| Compound | Space group | Case | Method | Remark | Result |
|---|---|---|---|---|---|
| HfTaB4 | Pmmm | in the unit cell of HfZrB4 | r2SCAN meta-GGA | - | ⟨dNN⟩ 2.048 angstrom; mean distance d_avg of the 12 nearest atoms from the Ta site 2.524 angstrom |
| CaPbWO6 | P312 | in the unit cell of SrPbWO6 | r2SCAN meta-GGA | - | ⟨dNN⟩ 2.033 angstrom; mean distance d_avg of the 6 nearest atoms from the Ca site 2.531 angstrom |
| InAu2Sb | Pm | +1.5% axial strain along [010] at fixed cross-section | r2SCAN meta-GGA | - | ⟨dNN⟩ 2.805 angstrom; shortest Sb nearest-neighbour distance 2.811 angstrom; largest Sb–ligand distance in the first coordination shell 2.921 angstrom |
| LaAuZnP2 | P3m1 | in the unit cell of LaAuZnAs2 | r2SCAN meta-GGA | - | ⟨dNN⟩ 2.633 angstrom; mean distance between the P site and its first-shell neighbors 2.752 angstrom |
| WMo2 | P4/nmm | on the lattice of TaMo2 | r2SCAN meta-GGA | - | ⟨dNN⟩ 2.767 angstrom; mean distance d_avg of the 14 nearest atoms from the W site 2.955 angstrom |
| GaAl4N2P3 | I-4m2 | -3.6% biaxial strain in the (001) plane, other dimensions held | r2SCAN meta-GGA | - | ⟨dNN⟩ 2.065 angstrom; shortest Ga nearest-neighbour distance 2.237 angstrom; largest Ga–ligand distance in the first coordination shell 2.237 angstrom |
| NbFe2Ga | Fm-3m | on the lattice of VFe2Ga | GGA-PBEsol | - | ⟨dNN⟩ 2.444 angstrom; mean distance d_avg of the 8 nearest atoms from the Nb site 2.444 angstrom |
| CdZnSeTe | Pmm2 | (001) in-plane biaxial strain of +3%, no out-of-plane cell relaxation | r2SCAN meta-GGA | - | ⟨dNN⟩ 2.637 angstrom; shortest Cd nearest-neighbour distance 2.718 angstrom; largest Cd–ligand distance in the first coordination shell 2.850 angstrom |
| BaPdZn2 | R-3m | in the unit cell of BaCuZn2 | r2SCAN meta-GGA | - | ⟨dNN⟩ 2.757 angstrom; mean distance d_avg of the 6 nearest atoms from the Pd site 2.537 angstrom |
| Cs2PbZn2Se4 | C2/m | in the unit cell of Cs2PbZn2S4 | GGA-PBEsol | - | ⟨dNN⟩ 2.699 angstrom; mean distance between the Se site and its first-shell neighbors 2.468 angstrom |
| CaIrO3-type magnesium metasilicate | - | +2% axial strain along [010] at fixed cross-section | r2SCAN meta-GGA | - | ⟨dNN⟩ 1.851 angstrom; shortest Si nearest-neighbour distance 1.796 angstrom; largest Si–ligand distance in the first coordination shell 1.810 angstrom |
| lithium niobate-type zinc metagermanate | - | +2% axial strain along [11-20] at fixed cross-section | r2SCAN meta-GGA | - | ⟨dNN⟩ 1.901 angstrom; shortest Ge nearest-neighbour distance 1.876 angstrom; largest Ge–ligand distance in the first coordination shell 1.982 angstrom |
| Ta2WAl3 | R-3m | in the unit cell of Hf2WAl3 | r2SCAN meta-GGA | - | ⟨dNN⟩ 2.783 angstrom; mean distance d_avg of the 16 nearest atoms from the Ta site 3.135 angstrom |
| CaCdCu4O6 | Pmm2 | - | r2SCAN meta-GGA | doubtful: two programs disagree under PBEsol | ⟨dNN⟩ 1.932 angstrom; shortest Cu nearest-neighbour distance 1.861 angstrom |
| Cd2Mg3S2Te3 | R3m | (0001) in-plane biaxial strain of +2%, no out-of-plane cell relaxation | HSE06 hybrid DFT | - | ⟨dNN⟩ 2.683 angstrom; shortest Te nearest-neighbour distance 2.777 angstrom; largest Te–ligand distance in the first coordination shell 2.824 angstrom |
| Co2RuSi2 | I4/mmm | (001) in-plane biaxial strain of +2%, no out-of-plane cell relaxation | r2SCAN meta-GGA | - | ⟨dNN⟩ 2.325 angstrom; shortest Co nearest-neighbour distance 2.214 angstrom; largest Co–ligand distance in the first coordination shell 2.511 angstrom |
| GeSi | P4/nmm | in the unit cell of PdSi | GGA-PBEsol | - | ⟨dNN⟩ 2.467 angstrom; mean distance d_avg of the 6 nearest atoms from the Ge site 2.481 angstrom |
| dehydroxylated pyrophyllite (Al2Si4O11) | P-1 | (001) in-plane biaxial strain of +2.25%, no out-of-plane cell relaxation | r2SCAN+D3(BJ) | - | ⟨dNN⟩ 1.641 angstrom; shortest O nearest-neighbour distance 1.624 angstrom; largest O–ligand distance in the first coordination shell 1.966 angstrom |
| Ru4Cu3NiP4 | P-43m | in the unit cell of Ru4NiPd3P4 | r2SCAN meta-GGA | - | ⟨dNN⟩ 2.370 angstrom; mean distance d_avg of the 4 nearest atoms from the Cu site 2.403 angstrom |
| HfSn2Se6 | C2/m | on the lattice of TiSn2Se6 | r2SCAN+rVV10 | - | ⟨dNN⟩ 2.676 angstrom; mean distance d_avg of the 6 nearest atoms from the Hf site 2.675 angstrom |
| Ti4BN3 | Pm-3m | on the lattice of Hf4BN3 | r2SCAN meta-GGA | - | ⟨dNN⟩ 2.296 angstrom; mean distance d_avg of the 6 nearest atoms from the Ti site 2.296 angstrom |
| selenium (Se) | P3121 | +0.75% shear, axes [11-20] and [0001] | rev-vdW-DF2 | doubtful | ⟨dNN⟩ 2.458 angstrom; shortest Se nearest-neighbour distance 2.458 angstrom; largest Se–ligand distance in the first coordination shell 2.459 angstrom |
| KLi2F3 | Immm | (010) in-plane biaxial strain of +1.6%, no out-of-plane cell relaxation | HSE06 hybrid DFT | - | ⟨dNN⟩ 2.065 angstrom; shortest K nearest-neighbour distance 2.687 angstrom; largest K–ligand distance in the first coordination shell 3.529 angstrom |
| Ag3AuSn2 | P-3m1 | in the unit cell of Pd3AuSn2 | r2SCAN meta-GGA | - | ⟨dNN⟩ 2.787 angstrom; mean distance between the Ag site and its first-shell neighbors 2.965 angstrom |